DFT results

Q: What does DD-r²SCANH give for rhombohedral tin selenide SnSe2 (space group R-3m, #166)?
A: The computed bandgap is 1.18 eV.
In experiments on SnSe2 (trigonal, P-3m1), the band gap is 0.97 eV.

Q: What does HSE06 give for monoclinic tin silicide SnSi2 (space group P2/m, #10)?
A: The computed bandgap is 0.46 eV.